clean (100)-oriented TiN surface, RuO4 adsorbed on a full inhibitor layer of ethanol (bound by EtOH → C2H5O* + ½ H2; 6.7 per nm²), 1.78 nm² surface unit cell, gas-phase pressure of 10 Pa; transition-state theory on rev-vdW-DF2//r2SCAN+rVV10 (remark: not checked against measurements; its electronic state is in doubt; the adsorbed precursor is ionized, so this holds only at about one per cell; with estimated vibrations); log10 of the equilibrium site occupancy (fraction of sites) by the intact molecule at 250 °C, neglecting reactions: -3.3
methylated a-SiO2 slab modeling SiOCH, bearing 2.8 Si-CH3 groups and 1.4 OH groups per nm², bis(acetylacetonato)dicarbonylruthenium adsorbed, 1.45 nm² surface unit cell, gas-phase pressure of 10 Pa; transition-state theory on optB88-vdW//r2SCAN+rVV10 (remark: not checked against measurements; one patch of a glass that a learned potential made; the slab may have a lower form); log10 of the equilibrium site occupancy (fraction of sites) by the intact molecule at 250 °C, neglecting reactions: -3.6